Simulation summary

tetragonal Al2 Cu2 Sr1 (I4/mmm), (103) facet; r2SCAN; surface energy per unit area: 1.02 J/m^2
La2SnO2S3 (Pnma), (011) surface; r2SCAN+rVV10; ionization potential: 5.16 eV
orthorhombic Mg10 Sb2 Te7 (Imm2); HSE06; calculated band gap Eg: 2.53 eV
Ba3SrO4 (Pm-3m), (310) surface; r2SCAN; surface energy per unit area: 0.56 J/m^2
monoclinic C5 Ca1 Mg2 Mn2 N10 (C2/m); r2SCAN+rVV10; ΔEf: -0.66 eV per atom
tetragonal Ca3 S2 Se2 Sr1 (I4/mmm); r2SCAN+rVV10; total magnetic moment per atom: 0.00 Bohr magnetons per atom
tetragonal Hf1 Nb2 O6 (P4_2/mnm); r2SCAN; volume: 12.1 A^3/atom
orthorhombic Ag1 F2 Nb1 O2 (Cmmm); r2SCAN; K0: 85 GPa
monoclinic ThMo2O8 (thorium molybdate) (P2_1/c), (012) facet; r2SCAN; surface energy per unit area: 0.54 J/m^2
tetragonal N35 Ti29 (I4/m); r2SCAN; shear modulus μ: 178 GPa; tensile modulus: 432 GPa
MnCo5Pt4 (Cmcm), (312) surface; r2SCAN; vacuum work function: 4.62 eV
monoclinic As2 Cs6 Se7 (P2_1/m), (010) facet; r2SCAN+rVV10; χ (semilocal DFT): 2.01 eV; semilocal ionization energy: 3.32 eV
cubic Ag3 La1 O4 (Pm-3n); r2SCAN; area-averaged γ of the equilibrium crystal shape (ECS): 0.66 J/m^2; proportion of the equilibrium particle surface occupied by the dominant facet type: 100 %; degree of flatness of the equilibrium particle shape: 1; elongation of the Wulff shape: 1; sphericity Ψ of the equilibrium particle shape: 0.95; formation energy of a 5 nm nanoparticle: -1.167 eV per atom
trigonal Ge1 Mo1 Ni2 O14 Re2 (P-31c); r2SCAN+U+rVV10; shear modulus μ: 38 GPa; tensile modulus: 96 GPa
GaVO4 (C2/m); PBEsol; shear modulus μ: 46 GPa; tensile modulus: 126 GPa
monoclinic Al2 Cu1 Na1 S4 (Pc); r2SCAN, without spin-orbit coupling, over all directions; electron effective mass m*: 0.29 mₑ